- 3C-SiC in F-43m, Cd-on-C substitution (Cd_C), charge state +4: r2SCAN + T-matrix (remark: not checked against measurements; the defect's scattering is probably a little low; a charged defect's resonance can depend on the cell's size) lowest phonon scattering resonance frequency (sharp or broad) from phase-shift analysis 1.7 THz
- wurtzite AlN in P63mc, V_N, charge state +1: PBEsol (partly with r2SCAN force constants) + T-matrix (remark: not checked against measurements; the defect's scattering is probably a little low; a charged defect's resonance can depend on the cell's size; a lower structure may have been missed; this charge state may not be the stable one) lowest phonon scattering resonance frequency (sharp or broad) from phase-shift analysis 5.1 THz
- B4 ZnO, interstitial Na (Na_i), charge state +1: HSE06 (partly with r2SCAN force constants) + T-matrix (remark: not checked against measurements; the defect's scattering is probably a little low; a charged defect's resonance can depend on the cell's size) lowest phonon scattering resonance frequency (sharp or broad) from phase-shift analysis 2.7 THz
- Si-I, Te on a lattice site (Te_Si), charge state +1, 1 unpaired electron: HSE06 (partly with r2SCAN force constants) + T-matrix (remark: not checked against measurements; leaves out scattering by the defect's spin or reorientation; from a small supercell, whose images affect the defect strongly) lowest phonon scattering resonance frequency (sharp or broad) from phase-shift analysis 2.4 THz
- corundum (Al2O3), H-on-O substitution (H_O), charge state +1: HSE06 (partly with r2SCAN force constants) + T-matrix (remark: not checked against measurements; the defect's scattering is probably a little low; a charged defect's resonance can depend on the cell's size) lowest phonon scattering resonance frequency (sharp or broad) from phase-shift analysis 11 THz
- monoclinic HfO2 in P21/c, P-on-Hf substitution (P_Hf), charge state +1, P relaxed off-center: HSE06 (partly with r2SCAN force constants) + T-matrix (remark: not checked against measurements; the defect's scattering is probably a little low; a charged defect's resonance can depend on the cell's size; the host's anharmonic force constants fit less well than usual) lowest phonon scattering resonance frequency (sharp or broad) from phase-shift analysis 2.2 THz
- β-Ga2O3 in C2/m, vanadium-on-Ga substitution, octahedrally coordinated Ga site, q = +2: r2SCAN + T-matrix (remark: not checked against measurements; the defect's scattering is probably a little low; a charged defect's resonance can depend on the cell's size; the change in the bonds probably reaches beyond the atoms calculated) lowest phonon scattering resonance frequency (sharp or broad) from phase-shift analysis 3.1 THz
- rock-salt MgO, P-on-O substitution (P_O), charge-neutral, 1 unpaired spin: PBEsol (partly with r2SCAN force constants) + T-matrix (remark: not checked against measurements; leaves out scattering by the defect's spin or reorientation; the change in the bonds probably reaches beyond the atoms calculated; sensitive to a small gap between the defect's levels) lowest phonon scattering resonance frequency (sharp or broad) from phase-shift analysis 5.1 THz
- cubic BAs in F-43m, interstitial Co (Co_i), +1 charge state with 2 unpaired e⁻: HSE06 (partly with r2SCAN force constants) + T-matrix (remark: not checked against measurements; leaves out scattering by the defect's spin or reorientation; from a small supercell, whose images affect the defect strongly) lowest phonon scattering resonance frequency (sharp or broad) from phase-shift analysis 4.7 THz
- diamond (C), Ni on a lattice site (Ni_C), charge state +2: r2SCAN + T-matrix (remark: not checked against measurements) lowest phonon scattering resonance frequency (sharp or broad) from phase-shift analysis 7.4 THz
- zinc-blende BP in F-43m, interstitial Al, charge +2, 1 unpaired electron: r2SCAN + T-matrix (remark: not checked against measurements; leaves out scattering by the defect's spin or reorientation; the force constants are rough; sensitive to a small gap between the defect's levels) lowest phonon scattering resonance frequency (sharp or broad) from phase-shift analysis 9.1 THz